First-principles data

gaseous MoCl(NH2), name: amidochloromolybdenum by binary-encounter-Bethe (BEB) theory on Hartree-Fock orbitals with an ωB97M-V threshold (remark: not checked against measurements; Hartree-Fock's electronic state may differ from DFT's) → total electron impact ionisation cross-section at 70 eV 10.9 Å², total electron impact ionisation cross-section at 100 eV 10.5 Å², total electron impact ionisation cross-section at 200 eV 8.33 Å², total electron impact ionisation cross-section at 500 eV 4.89 Å², total electron impact ionisation cross-section at 1000 eV 2.96 Å²
gaseous AlHBr, name: bromohydridoaluminium by binary-encounter-Bethe (BEB) theory on Hartree-Fock orbitals with an ωB97M-V threshold (remark: not checked against measurements) → total electron impact ionisation cross-section at 70 eV 7.86 Å², total electron impact ionisation cross-section at 100 eV 7.16 Å², total electron impact ionisation cross-section at 200 eV 5.17 Å², total electron impact ionisation cross-section at 500 eV 2.82 Å², total electron impact ionisation cross-section at 1000 eV 1.66 Å²
gaseous Co(SiH3)(CO)4, name: tetracarbonyl(silyl)cobalt by binary-encounter-Bethe (BEB) theory on Hartree-Fock orbitals with an ωB97M-V threshold (remark: not checked against measurements; its ionization threshold is unsure; Hartree-Fock's electronic state may differ from DFT's) → total electron impact ionisation cross-section at 70 eV 15.7 Å², total electron impact ionisation cross-section at 100 eV 16.2 Å², total electron impact ionisation cross-section at 200 eV 14.1 Å², total electron impact ionisation cross-section at 500 eV 9.04 Å², total electron impact ionisation cross-section at 1000 eV 5.69 Å²
gaseous InCl2(SMe), name: dichloro(methanethiolato)indium by binary-encounter-Bethe (BEB) theory on Hartree-Fock orbitals with an ωB97M-V threshold (remark: not checked against measurements) → total electron impact ionisation cross-section at 70 eV 15.8 Å², total electron impact ionisation cross-section at 100 eV 15.3 Å², total electron impact ionisation cross-section at 200 eV 12.1 Å², total electron impact ionisation cross-section at 500 eV 7.11 Å², total electron impact ionisation cross-section at 1000 eV 4.33 Å²
gaseous P(OH)3, name: trihydroxyphosphine by binary-encounter-Bethe (BEB) theory on Hartree-Fock orbitals with an ωB97M-V threshold (remark: not checked against measurements) → total electron impact ionisation cross-section at 70 eV 7.72 Å², total electron impact ionisation cross-section at 100 eV 7.87 Å², total electron impact ionisation cross-section at 200 eV 6.68 Å², total electron impact ionisation cross-section at 500 eV 4.13 Å², total electron impact ionisation cross-section at 1000 eV 2.56 Å²
gaseous GaH2(NEt2), name: (diethylamido)dihydridogallium by binary-encounter-Bethe (BEB) theory on Hartree-Fock orbitals with an ωB97M-V threshold (remark: not checked against measurements) → total electron impact ionisation cross-section at 70 eV 16.6 Å², total electron impact ionisation cross-section at 100 eV 16.2 Å², total electron impact ionisation cross-section at 200 eV 13.0 Å², total electron impact ionisation cross-section at 500 eV 7.82 Å², total electron impact ionisation cross-section at 1000 eV 4.83 Å²
gaseous V(SH)2, name: bis(sulfanyl)vanadium by binary-encounter-Bethe (BEB) theory on Hartree-Fock orbitals with an ωB97M-V threshold (remark: not checked against measurements; its ionization threshold is unsure; Hartree-Fock's electronic state may differ from DFT's) → total electron impact ionisation cross-section at 70 eV 11.8 Å², total electron impact ionisation cross-section at 100 eV 11.1 Å², total electron impact ionisation cross-section at 200 eV 8.51 Å², total electron impact ionisation cross-section at 500 eV 4.90 Å², total electron impact ionisation cross-section at 1000 eV 2.96 Å²
gaseous SeH(NHMe), name: hydrido(methylamido)selenium by binary-encounter-Bethe (BEB) theory on Hartree-Fock orbitals with an ωB97M-V threshold (remark: not checked against measurements) → total electron impact ionisation cross-section at 70 eV 9.58 Å², total electron impact ionisation cross-section at 100 eV 9.16 Å², total electron impact ionisation cross-section at 200 eV 7.09 Å², total electron impact ionisation cross-section at 500 eV 4.07 Å², total electron impact ionisation cross-section at 1000 eV 2.45 Å²
gaseous VBr2, name: vanadium dibromide by binary-encounter-Bethe (BEB) theory on Hartree-Fock orbitals with an ωB97M-V threshold (remark: not checked against measurements; Hartree-Fock's electronic state may differ from DFT's; may be too high, from the shift of the highest orbital) → total electron impact ionisation cross-section at 70 eV 12.9 Å², total electron impact ionisation cross-section at 100 eV 12.0 Å², total electron impact ionisation cross-section at 200 eV 9.03 Å², total electron impact ionisation cross-section at 500 eV 5.15 Å², total electron impact ionisation cross-section at 1000 eV 3.09 Å²
gaseous PH, name: phosphorus monohydride by binary-encounter-Bethe (BEB) theory on Hartree-Fock orbitals with an ωB97M-V threshold (remark: not checked against measurements) → total electron impact ionisation cross-section at 70 eV 4.29 Å², total electron impact ionisation cross-section at 100 eV 3.92 Å², total electron impact ionisation cross-section at 200 eV 2.83 Å², total electron impact ionisation cross-section at 500 eV 1.54 Å², total electron impact ionisation cross-section at 1000 eV 0.908 Å²
gaseous BCl3(py), name: trichloro(pyridine)boron by binary-encounter-Bethe (BEB) theory on Hartree-Fock orbitals with an ωB97M-V threshold (remark: not checked against measurements) → total electron impact ionisation cross-section at 70 eV 22.3 Å², total electron impact ionisation cross-section at 100 eV 21.7 Å², total electron impact ionisation cross-section at 200 eV 17.1 Å², total electron impact ionisation cross-section at 500 eV 9.98 Å², total electron impact ionisation cross-section at 1000 eV 6.04 Å²
gaseous AlCl2(NMe2), name: dichloro(dimethylamido)aluminium by binary-encounter-Bethe (BEB) theory on Hartree-Fock orbitals with an ωB97M-V threshold (remark: not checked against measurements) → total electron impact ionisation cross-section at 70 eV 16.0 Å², total electron impact ionisation cross-section at 100 eV 15.5 Å², total electron impact ionisation cross-section at 200 eV 12.2 Å², total electron impact ionisation cross-section at 500 eV 7.04 Å², total electron impact ionisation cross-section at 1000 eV 4.24 Å²
gaseous RuI(CO)2, name: dicarbonyliodoruthenium by binary-encounter-Bethe (BEB) theory on Hartree-Fock orbitals with an ωB97M-V threshold (remark: not checked against measurements; Hartree-Fock's electronic state may differ from DFT's) → total electron impact ionisation cross-section at 70 eV 14.8 Å², total electron impact ionisation cross-section at 100 eV 14.4 Å², total electron impact ionisation cross-section at 200 eV 11.6 Å², total electron impact ionisation cross-section at 500 eV 6.95 Å², total electron impact ionisation cross-section at 1000 eV 4.25 Å²
gaseous TiH3, name: titanium trihydride by binary-encounter-Bethe (BEB) theory on Hartree-Fock orbitals with an ωB97M-V threshold (remark: not checked against measurements; Hartree-Fock's electronic state may differ from DFT's; may be too high, from the shift of the highest orbital) → total electron impact ionisation cross-section at 70 eV 6.97 Å², total electron impact ionisation cross-section at 100 eV 6.44 Å², total electron impact ionisation cross-section at 200 eV 4.83 Å², total electron impact ionisation cross-section at 500 eV 2.75 Å², total electron impact ionisation cross-section at 1000 eV 1.65 Å²
gaseous MoS2, name: molybdenum disulfide by binary-encounter-Bethe (BEB) theory on Hartree-Fock orbitals with an ωB97M-V threshold (remark: not checked against measurements; its ionization threshold is unsure; Hartree-Fock's electronic state may differ from DFT's) → total electron impact ionisation cross-section at 70 eV 12.1 Å², total electron impact ionisation cross-section at 100 eV 11.4 Å², total electron impact ionisation cross-section at 200 eV 8.65 Å², total electron impact ionisation cross-section at 500 eV 4.93 Å², total electron impact ionisation cross-section at 1000 eV 2.95 Å²
gaseous POBr2, name: dibromooxophosphorus by binary-encounter-Bethe (BEB) theory on Hartree-Fock orbitals with an ωB97M-V threshold (remark: not checked against measurements) → total electron impact ionisation cross-section at 70 eV 11.1 Å², total electron impact ionisation cross-section at 100 eV 10.7 Å², total electron impact ionisation cross-section at 200 eV 8.38 Å², total electron impact ionisation cross-section at 500 eV 4.85 Å², total electron impact ionisation cross-section at 1000 eV 2.92 Å²
gaseous AlMe3(thf), name: trimethyl(tetrahydrofuran)aluminium by binary-encounter-Bethe (BEB) theory on Hartree-Fock orbitals with an ωB97M-V threshold (remark: not checked against measurements) → total electron impact ionisation cross-section at 70 eV 23.6 Å², total electron impact ionisation cross-section at 100 eV 22.9 Å², total electron impact ionisation cross-section at 200 eV 18.0 Å², total electron impact ionisation cross-section at 500 eV 10.5 Å², total electron impact ionisation cross-section at 1000 eV 6.35 Å²
gaseous Si2Me6, name: hexamethyldisilane by binary-encounter-Bethe (BEB) theory on Hartree-Fock orbitals with an ωB97M-V threshold (remark: not checked against measurements) → total electron impact ionisation cross-section at 70 eV 24.2 Å², total electron impact ionisation cross-section at 100 eV 23.2 Å², total electron impact ionisation cross-section at 200 eV 17.9 Å², total electron impact ionisation cross-section at 500 eV 10.3 Å², total electron impact ionisation cross-section at 1000 eV 6.18 Å²
gaseous CrOBr, name: bromooxochromium by binary-encounter-Bethe (BEB) theory on Hartree-Fock orbitals with an ωB97M-V threshold (remark: not checked against measurements; its ionization threshold is unsure; Hartree-Fock's electronic state may differ from DFT's) → total electron impact ionisation cross-section at 70 eV 8.31 Å², total electron impact ionisation cross-section at 100 eV 8.15 Å², total electron impact ionisation cross-section at 200 eV 6.66 Å², total electron impact ionisation cross-section at 500 eV 4.06 Å², total electron impact ionisation cross-section at 1000 eV 2.51 Å²
gaseous CHFBrI, name: bromofluoroiodomethane by binary-encounter-Bethe (BEB) theory on Hartree-Fock orbitals with an ωB97M-V threshold (remark: not checked against measurements) → total electron impact ionisation cross-section at 70 eV 11.4 Å², total electron impact ionisation cross-section at 100 eV 10.9 Å², total electron impact ionisation cross-section at 200 eV 8.48 Å², total electron impact ionisation cross-section at 500 eV 4.91 Å², total electron impact ionisation cross-section at 1000 eV 2.96 Å²
gaseous TaPhF4, name: tetrafluoro(phenyl)tantalum by binary-encounter-Bethe (BEB) theory on Hartree-Fock orbitals with an ωB97M-V threshold (remark: not checked against measurements; Hartree-Fock's electronic state may differ from DFT's) → total electron impact ionisation cross-section at 70 eV 17.7 Å², total electron impact ionisation cross-section at 100 eV 18.1 Å², total electron impact ionisation cross-section at 200 eV 15.5 Å², total electron impact ionisation cross-section at 500 eV 9.70 Å², total electron impact ionisation cross-section at 1000 eV 6.05 Å²
gaseous IrF(NH2), name: amidofluoroiridium by binary-encounter-Bethe (BEB) theory on Hartree-Fock orbitals with an ωB97M-V threshold (remark: not checked against measurements; Hartree-Fock's electronic state may differ from DFT's; a ground state's spin is unsure) → total electron impact ionisation cross-section at 70 eV 8.63 Å², total electron impact ionisation cross-section at 100 eV 8.71 Å², total electron impact ionisation cross-section at 200 eV 7.36 Å², total electron impact ionisation cross-section at 500 eV 4.57 Å², total electron impact ionisation cross-section at 1000 eV 2.84 Å²
gaseous Sn(nBu)Cl2, name: butyldichlorotin by binary-encounter-Bethe (BEB) theory on Hartree-Fock orbitals with an ωB97M-V threshold (remark: not checked against measurements) → total electron impact ionisation cross-section at 70 eV 20.3 Å², total electron impact ionisation cross-section at 100 eV 19.5 Å², total electron impact ionisation cross-section at 200 eV 15.1 Å², total electron impact ionisation cross-section at 500 eV 8.66 Å², total electron impact ionisation cross-section at 1000 eV 5.20 Å²
gaseous InMe2(NH2), name: amidodimethylindium by binary-encounter-Bethe (BEB) theory on Hartree-Fock orbitals with an ωB97M-V threshold (remark: not checked against measurements) → total electron impact ionisation cross-section at 70 eV 13.3 Å², total electron impact ionisation cross-section at 100 eV 12.9 Å², total electron impact ionisation cross-section at 200 eV 10.4 Å², total electron impact ionisation cross-section at 500 eV 6.24 Å², total electron impact ionisation cross-section at 1000 eV 3.83 Å²
gaseous ZnMe(hmds), name: (bis(trimethylsilyl)amido)(methyl)zinc by binary-encounter-Bethe (BEB) theory on Hartree-Fock orbitals with an ωB97M-V threshold (remark: not checked against measurements) → total electron impact ionisation cross-section at 70 eV 30.8 Å², total electron impact ionisation cross-section at 100 eV 30.0 Å², total electron impact ionisation cross-section at 200 eV 23.8 Å², total electron impact ionisation cross-section at 500 eV 14.1 Å², total electron impact ionisation cross-section at 1000 eV 8.64 Å²
gaseous PCl2(SMe), name: dichloro(methanethiolato)phosphine by binary-encounter-Bethe (BEB) theory on Hartree-Fock orbitals with an ωB97M-V threshold (remark: not checked against measurements) → total electron impact ionisation cross-section at 70 eV 15.7 Å², total electron impact ionisation cross-section at 100 eV 15.0 Å², total electron impact ionisation cross-section at 200 eV 11.5 Å², total electron impact ionisation cross-section at 500 eV 6.51 Å², total electron impact ionisation cross-section at 1000 eV 3.89 Å²
gaseous BMeF, name: fluoro(methyl)boron by binary-encounter-Bethe (BEB) theory on Hartree-Fock orbitals with an ωB97M-V threshold (remark: not checked against measurements) → total electron impact ionisation cross-section at 70 eV 5.54 Å², total electron impact ionisation cross-section at 100 eV 5.53 Å², total electron impact ionisation cross-section at 200 eV 4.57 Å², total electron impact ionisation cross-section at 500 eV 2.78 Å², total electron impact ionisation cross-section at 1000 eV 1.72 Å²
gaseous GeN, name: germanium mononitride by binary-encounter-Bethe (BEB) theory on Hartree-Fock orbitals with an ωB97M-V threshold (remark: not checked against measurements) → total electron impact ionisation cross-section at 70 eV 4.95 Å², total electron impact ionisation cross-section at 100 eV 4.68 Å², total electron impact ionisation cross-section at 200 eV 3.57 Å², total electron impact ionisation cross-section at 500 eV 2.04 Å², total electron impact ionisation cross-section at 1000 eV 1.22 Å²
gaseous GeCpCl3, name: trichloro(cyclopentadienyl)germane by binary-encounter-Bethe (BEB) theory on Hartree-Fock orbitals with an ωB97M-V threshold (remark: not checked against measurements) → total electron impact ionisation cross-section at 70 eV 21.9 Å², total electron impact ionisation cross-section at 100 eV 21.2 Å², total electron impact ionisation cross-section at 200 eV 16.6 Å², total electron impact ionisation cross-section at 500 eV 9.59 Å², total electron impact ionisation cross-section at 1000 eV 5.78 Å²
gaseous NbFCl3, name: trichlorofluoroniobium by binary-encounter-Bethe (BEB) theory on Hartree-Fock orbitals with an ωB97M-V threshold (remark: not checked against measurements; Hartree-Fock's electronic state may differ from DFT's) → total electron impact ionisation cross-section at 70 eV 13.2 Å², total electron impact ionisation cross-section at 100 eV 13.0 Å², total electron impact ionisation cross-section at 200 eV 10.5 Å², total electron impact ionisation cross-section at 500 eV 6.28 Å², total electron impact ionisation cross-section at 1000 eV 3.83 Å²
gaseous PI3, name: phosphorus triiodide by binary-encounter-Bethe (BEB) theory on Hartree-Fock orbitals with an ωB97M-V threshold (remark: not checked against measurements) → total electron impact ionisation cross-section at 70 eV 18.4 Å², total electron impact ionisation cross-section at 100 eV 16.8 Å², total electron impact ionisation cross-section at 200 eV 12.1 Å², total electron impact ionisation cross-section at 500 eV 6.59 Å², total electron impact ionisation cross-section at 1000 eV 3.87 Å²
gaseous ZrPhCl3, name: trichloro(phenyl)zirconium by binary-encounter-Bethe (BEB) theory on Hartree-Fock orbitals with an ωB97M-V threshold (remark: not checked against measurements; Hartree-Fock's electronic state may differ from DFT's) → total electron impact ionisation cross-section at 70 eV 24.5 Å², total electron impact ionisation cross-section at 100 eV 23.8 Å², total electron impact ionisation cross-section at 200 eV 18.8 Å², total electron impact ionisation cross-section at 500 eV 11.0 Å², total electron impact ionisation cross-section at 1000 eV 6.63 Å²